Simulation summary

With HSE06, we obtain for a nitrogen–silicon defect pair (N$_\text{O}$–Si$_\text{Hf}$) in baddeleyite-type HfO$_2$ (most stable geometry for each charge state) (remark: not checked against measurements) a (3+/2+) thermodynamic transition level above the valence band edge of 2.16 eV, a pressure coefficient of the (+3/+2) transition level relative to the valence band maximum of 26 meV/GPa and a pressure derivative of the (+3/+2) level depth below the conduction-band minimum of -26 meV/GPa. With dielectric-dependent range-separated hybrid r2SCAN, we obtain for complex of O_Te and an adjacent in-plane V_Te in a free-standing 2H-phase MoTe$_2$ monolayer (remark: such values missed their lab check) a (0/-) thermodynamic transition level above the valence band edge of 1.24 eV, a (0/-) thermodynamic transition level below the conduction band edge of 0.67 eV and a CTL (0/-1) w.r.t. vacuum of -4.16 eV. With HISS, we obtain for a substitutional silver impurity (Ag$_\text{Si}$) in Si (net spin moment: 1 μB for charge 0, 2 μB for charge -1) (remark: the spin is unsure; this method missed its lab check) a (0/-) thermodynamic transition level above the valence band edge of 0.84 eV and a (0/-) thermodynamic transition level below the conduction band edge of 0.58 eV. In experiments on Si (Fd-3m), the defect level above the valence band is 0.34 eV (for Ag, 300 K, acceptor) and the defect level below the conduction band is 0.54 eV (single crystal, for Ag, acceptor). Calculations on interstitial tungsten (W$_\text{i}$) in ZnTe with HSE06 (remark: a lower state may be missing; spin-orbit coupling matters here, and is left out; less sure for a partly filled d or f shell; this method missed its lab check) yield a (2+/+) thermodynamic transition level above the valence band edge of 0.87 eV, a (2+/+) thermodynamic transition level below the conduction band edge of 1.45 eV, a (+/0) thermodynamic transition level above the valence band edge of 1.46 eV and a (+/0) thermodynamic transition level below the conduction band edge of 0.86 eV. Calculations on Mo_i (intralayer) in free-standing monolayer 2H-WSe$_2$ with HSE06 (remark: such values missed their lab check) yield a (2+/+) thermodynamic transition level above the valence band edge of -0.19 eV, a (2+/+) thermodynamic transition level below the conduction band edge of 2.27 eV and a CTL (+2/+1) w.r.t. vacuum of -5.67 eV. With HSE06, we obtain for interstitial B inside the layer in free-standing monolayer 2H-MoS2 (remark: the same atoms are lower as another defect; such values missed their lab check) a (+/0) thermodynamic transition level above the valence band edge of 1.18 eV, a (+/0) thermodynamic transition level below the conduction band edge of 1.04 eV, a CTL (+1/0) w.r.t. vacuum of -5.20 eV, a (0/-) thermodynamic transition level above the valence band edge of 1.67 eV, a (0/-) thermodynamic transition level below the conduction band edge of 0.55 eV and a CTL (0/-1) w.r.t. vacuum of -4.71 eV. Calculations on a fluorine–phosphorus defect pair (F$_\text{C}$–P$_\text{C}$) in 4H-SiC (most stable geometry for each charge state) with HSE06 (remark: not checked against measurements) yield a (2+/+) thermodynamic transition level above the valence band edge of 2.41 eV, a pressure coefficient of the (+2/+1) transition level relative to the valence band maximum of 10 meV/GPa and a pressure derivative of the (+2/+1) level depth below the conduction-band minimum of -8 meV/GPa. Calculations on a gallium–hydrogen defect pair (Ga$_\text{Si}$–H$_\text{i}$) in α-quartz SiO$_2$ (spin magnetic moments of 1 and 0 μB in charge states -1 and -2, respectively, metastable in charge state -2) with HSE06 (remark: it has rearranged away from the named sites; one charge is never the lowest (negative U); the pair isn't bound at some charges) yield a (-/2-) thermodynamic transition level above the valence band edge of 6.62 eV and a (-/2-) thermodynamic transition level below the conduction band edge of 1.20 eV. Calculations on interstitial tungsten (W$_\text{i}$) in α-Al$_2$O$_3$ (space group #167) (most stable geometry for each charge state) with DD-r2SCAN (remark: the same atoms are lower as another defect; a doubtful state; not checked against measurements) yield a (4+/2+) thermodynamic transition level above the valence band edge of 4.19 eV, a pressure coefficient of the (+4/+2) transition level relative to the valence band maximum of -13 meV/GPa and a pressure derivative of the (+4/+2) level depth below the conduction-band minimum of 63 meV/GPa. With DD-RSH-CAM, we obtain for Pb on Zr's site in monoclinic ZrO2 (space group P21/c) (remark: spin-orbit coupling matters here, and is left out) a (0/2-) thermodynamic transition level above the valence band edge of 3.73 eV and a (0/2-) thermodynamic transition level below the conduction band edge of 2.56 eV. With HSE06, we obtain for Rh on Ga's site in InGaZnO4 (space group P2/m) (with its cations ordered, net spin 1 μB at charge +1 and 2 μB at charge 0) a (+/0) thermodynamic transition level above the valence band edge of 1.48 eV and a (+/0) thermodynamic transition level below the conduction band edge of 1.54 eV. With PBEsol on r2SCAN geometries, we obtain for an added indium atom in amorphous SiOₓ at x = 1.5 (mean over the most stable site of each cell) (remark: not checked against measurements; the glass is a bond-switching model) a (+/0) thermodynamic transition level above the valence band edge of 1.86 eV. Calculations on sodium adatom on a free-standing trigonal-prismatic (2H) WS$_2$ monolayer with r2SCAN+rVV10+SOC (remark: a shallow level, mostly set by the cell's size; depends on the cell's size; such values missed their lab check) yield a (+/0) thermodynamic transition level above the valence band edge of 1.33 eV, a (+/0) thermodynamic transition level below the conduction band edge of 0.39 eV and a CTL (+1/0) w.r.t. vacuum of -4.40 eV. With HSE06, we obtain for an yttrium substitutional on germanium (Y$_\text{Ge}$) in tetragonal GeO$_2$ (most stable geometry for each charge state) (remark: not checked against measurements) a (0/-) thermodynamic transition level above the valence band edge of 0.31 eV, a pressure coefficient of the (0/-1) transition level relative to the valence band maximum of -1 meV/GPa and a pressure derivative of the (0/-1) level depth below the conduction-band minimum of 54 meV/GPa. Calculations on a gallium–vacancy defect pair (Ga$_\text{Si}$–V$_\text{Si}$) in zinc-blende SiGe (ordered alloy, total magnetic moment 1 μB for q = 0 and 0 μB for q = -1) with DD-r2SCAN (remark: the same atoms are lower as another defect; the spin is unsure; may be a broken-symmetry spin state) yield a (0/-) thermodynamic transition level above the valence band edge of 0.23 eV and a (0/-) thermodynamic transition level below the conduction band edge of 0.87 eV. With r2SCAN with HSE06 band edges, we obtain for interstitial phosphorus (P$_\text{i}$) in α-Si$_3$N$_4$ (space group #159) (remark: a lower state may be missing; an unsure finite-size correction; the host's gap may be too narrow) a (3+/2+) thermodynamic transition level above the valence band edge of 0.67 eV and a (3+/2+) thermodynamic transition level below the conduction band edge of 5.46 eV.